| compound | space group | method | remark | largest spin moment on one atom [μB] | measured |
|---|---|---|---|---|---|
| MnGa2O4 | #12 | r2SCAN+rVV10 | not the ground state | 4.388 | MnGa2O4 (cubic, Fd-3m): ordered moment 3.6 μB (for Mn, 4.2 K) |
| ScZrRuCo | #99 | PBEsol | doubtful | 0.282 | - |